Crystal & Symmetry & Case & Method & Cr solution enthalpy [eV] & Chromium solution energy E$_{sol}$ at saturation [eV] & Cr solute misfit volume ΔV [Å^3] \\
\hline
ScZr$_3$N & Pm$\bar{3}$m, no. 221 & dilute Cr solute & GGA-PBEsol & 1.07 & 1.12 & -6.5 \\
Ta4CN & C2/m & dilute Cr solute & r²SCAN & 0.77 & 0.77 & -3.0 \\
Ti$_2$Ge$_3$Si & C222$_1$, no. 20 & dilute Cr solute & r²SCAN & 0.42 & 0.76 & -3.2 \\
HfTi$_2$C$_3$ & Immm, no. 71 & dilute Cr solute & r²SCAN & 0.52 & 0.52 & -7.0 \\
Co$_3$Ir$_7$ & C2/m, no. 12 & dilute Cr solute & r²SCAN & -0.87 & 0.25 & 0.9 \\
Ti$_2$GeSi & P2$_1$/m, no. 11 & dilute Cr solute & r²SCAN & 0.50 & 0.84 & -1.2 \\
Hf$_4$InN & P2/m, no. 10 & dilute Cr solute & GGA-PBEsol & 1.11 & 1.24 & -8.2 \\
Sc$_2$Zr$_3$N$_4$ & P$\bar{3}$m1, no. 164 & dilute Cr solute & r²SCAN & 1.35 & 1.35 & -6.4 \\